At the r²SCAN level, LiZn (space group Pm-3m) shows a bulk modulus B of 38 GPa.

At the PET-MAD-S 1.6 (machine-learned potential) level, ordered PbSi1.5Ge2.5 (space group I-4m2) shows a bulk modulus B of 61 GPa.

At the SevenNet-l3i5 (machine-learned potential) level, ordered Sn0.5Si0.5O2 (space group C222_1) shows a bulk modulus B of 8 GPa.

At the PET-OMat-S (machine-learned potential) level, ZrSiC2 (space group P3m1) shows a bulk modulus B of 155 GPa.

According to PBEsol, alpha-chromium metal has a bulk modulus B of 285 GPa. In experiments on it, the bulk modulus is 160 GPa (298 K).

At the PBEsol level, GaSc2InN4 (space group P4/mmm) shows a bulk modulus B of 200 GPa.

At the PET-OMat-S (machine-learned potential) level, Pt3Au (space group Pm-3m) (in the unit cell of Fe3Au) shows a bulk modulus B of 548 GPa.

According to PBEsol, MgHf2O5 (space group Cmcm) has a bulk modulus B of 161 GPa.